Simulation summary

Compound  Case  Functional  Remark  Result
loss of one Cl from adsorbed Mo((CH3)3CN)2Cl2 to give adsorbed Mo((CH3)3CN)2Cl and an adsorbed Cl atom on Mo(110) carrying 24.0 B per nm²  lateral cell area: 1.75 nm²  harmonic transition-state theory on rev-vdW-DF2  this method missed its lab check on clean surfaces' barriers; an adsorbed state may be short-lived; the barrier may be far too high, as the path may not begin at the reactant's lowest pose; the search may have missed a lower arrangement of the layer; no saddle was found on the path; may be too fast, as any rise to the separated fragments isn't counted  log10(k_f/s⁻¹) at 200 °C 4.5; log10(k_f/s⁻¹) at 300 °C 6.4; log10(k_f/s⁻¹) at 400 °C 7.8
SiHF2* → SiF2* + H* on Ir(100)  -  harmonic transition-state theory on rev-vdW-DF2  this method missed its lab check on barriers; the saddle is mainly another motion than the bond's breaking  log10(k_f/s⁻¹) at 200 °C 12.1; log10(k_f/s⁻¹) at 300 °C 12.1; log10(k_f/s⁻¹) at 400 °C 12.2; log₁₀(k_−1/s⁻¹), reverse step, per site with θ = 1 for each reacting adsorbate, T = 300 °C 1.1
the reaction HCHO* → HCO* + H* on Rh(111) precovered with 3.0 CH2CHCH2 per nm²  1.01 nm² cell  harmonic transition-state theory on RPBE//rev-vdW-DF2  -  log10(k_f/s⁻¹) at 200 °C 13.0; log10(k_f/s⁻¹) at 300 °C 13.1; log10(k_f/s⁻¹) at 400 °C 13.1; log₁₀(k_−1/s⁻¹), reverse step, per site with θ = 1 for each reacting adsorbate, T = 300 °C 7.3
reaction Ru(hfac)2(CO)2* → Ru(hfac)2(CO)* + CO* on Ru(0001) precovered with 3.8 NH per nm²  1.59 nm² cell, hfac: hexafluoroacetylacetonate  harmonic transition-state theory on r²SCAN+rVV10//rev-vdW-DF2  the same calculation in rev-vdW-DF2 missed its lab check on clean surfaces' barriers; may be too fast, as any rise to the separated fragments isn't counted  log10(k_f/s⁻¹) at 200 °C 12.9; log10(k_f/s⁻¹) at 300 °C 12.9; log10(k_f/s⁻¹) at 400 °C 12.9
AlHF* dissociation to AlH* + F* on the RuAl(110) surface exposing both Al and Ru  -  harmonic transition-state theory on optB88-vdW//rev-vdW-DF2  the same calculation in rev-vdW-DF2 missed its lab check on barriers  log10(k_f/s⁻¹) at 200 °C -1.2; log10(k_f/s⁻¹) at 300 °C 1.2; log10(k_f/s⁻¹) at 400 °C 2.9; log₁₀(k_−1/s⁻¹), reverse step, per site with θ = 1 for each reacting adsorbate, T = 300 °C 12.8
the reaction cyclo[CH2CH2CH2CH2CHCH]* → cyclo[CH2CH2CH2CHCHCH]* + H* on Si-terminated hexagonal MoSi2(10-11)  -  harmonic transition-state theory on r²SCAN+rVV10//rev-vdW-DF2  the same calculation in rev-vdW-DF2 missed its lab check on barriers  log10(k_f/s⁻¹) at 200 °C -1.9; log10(k_f/s⁻¹) at 300 °C 0.7; log10(k_f/s⁻¹) at 400 °C 2.6; log₁₀(k_−1/s⁻¹), reverse step, per site with θ = 1 for each reacting adsorbate, T = 300 °C 3.9; common logarithm of the reaction probability per molecule striking the surface from the gas at 300 °C -3.5
surface reaction CHCHCC_ads → C2H2_ads + C2_ads on Ni2Al3(10-11), Al termination  -  harmonic transition-state theory on rev-vdW-DF2  this method missed its lab check on barriers  log10(k_f/s⁻¹) at 200 °C 0.2; log10(k_f/s⁻¹) at 300 °C 2.6; log10(k_f/s⁻¹) at 400 °C 4.2; log₁₀(k_−1/s⁻¹), reverse step, per site with θ = 1 for each reacting adsorbate, T = 300 °C 4.4
the reaction Cu(iPr-amd)* → Cu* + iPr-amd* on Al-terminated θ-CuAl2(001) precovered with 16.4 H per nm²  1.83 nm² cell, iPr-amd: N,N'-diisopropylacetamidinate  harmonic transition-state theory on RPBE//rev-vdW-DF2  the surface itself rearranges; the layer rearranges into a higher form than its reference, and a lower one may exist; may include a further rebuilding of the surface; the barrier may be far too high, as the top wasn't joined to the reactant; no saddle, as the path falls straight to the products; may be too fast, as any rise to the separated fragments isn't counted  log10(k_f/s⁻¹) at 200 °C -8.7; log10(k_f/s⁻¹) at 300 °C -5.1; log10(k_f/s⁻¹) at 400 °C -2.6